crystal, case, functional, result
first transition state in the aqueous cleavage of the Sn-O bond of Sn(OH)3-OSn(OH)2CH3 (a cluster model of a tin-oxo resist) by H3PO4, "3 further explicit waters, etchant at 1 mol/L, a path on which the metal first binds the new group; at this point: Sn-O forms", B3LYP-D4/C-PCM, magnitude of the unstable-mode frequency 65 cm⁻¹
transition state for the gas-phase protolysis reaction MoF6 + HBr → MoBrF5 + HF, reaction path with 2S+1 = 1, ωB97X-D3(BJ), abs(ν_imag) 698 cm⁻¹; net Hirshfeld charge on the first reactant moiety -0.05 e
transition state of the gas-phase protolysis Pt(acac)2 + CH3CH(CH3)OH → Pt(CH3CH(CH3)O)(acac) + Hacac, "singlet path; Hacac: acetylacetone (enol), acac: acetylacetonate", ωB97X-D3(BJ), abs(ν_imag) 739 cm⁻¹; net Hirshfeld charge on the first reactant moiety 0.08 e
TS of the protolysis AlH(CH3)2(g) + CH3CH(CH3)OH(g) → Al(CH3CH(CH3)O)(CH3)2(g) + H2(g), reaction path with 2S+1 = 1, ωB97X-D3(BJ), abs(ν_imag) 1237 cm⁻¹; Al–H bond length (additional bond between the reactants) 1.81 Å; MBO(Al–H) for the additional bond between reactants 1 and 2 0.21; net Hirshfeld charge on the first reactant moiety -0.02 e
abstraction saddle point of the gas-phase reaction Zn(CH3)2 + NH2 → Zn(CH2)(CH3) + NH3, doublet PES, ωB97X-D3(BJ), abs(ν_imag) 1740 cm⁻¹; net Hirshfeld charge on the first reactant moiety 0.08 e; total spin population on the atoms of the first reactant 0.47
transition state for the gas-phase protolysis reaction SnCl2 + PH3 → Sn(PH2)Cl + HCl, reaction path with 2S+1 = 1, ωB97X-D3(BJ), abs(ν_imag) 676 cm⁻¹; net Hirshfeld charge on the first reactant moiety -0.07 e
transition state of the gas-phase ligand exchange Ir(EtCp)(CO)2 + AlH3 → IrH(CO)2 + AlH2(EtCp), elementary reaction 1 of 2 in the spin-singlet route, ωB97X-D3(BJ), abs(ν_imag) 318 cm⁻¹; Ir–Al bond length (additional bond between the reactants) 2.92 Å; MBO(Ir–Al) for the additional bond between reactants 1 and 2 0.18; net Hirshfeld charge on the first reactant moiety 0.24 e
transition state of the gas-phase ligand exchange MoH2Cp2 + SiCl4 → MoHCp2Cl + SiHCl3, reaction path with 2S+1 = 1, ωB97X-D3(BJ), abs(ν_imag) 243 cm⁻¹; net Hirshfeld charge on the first reactant moiety 0.54 e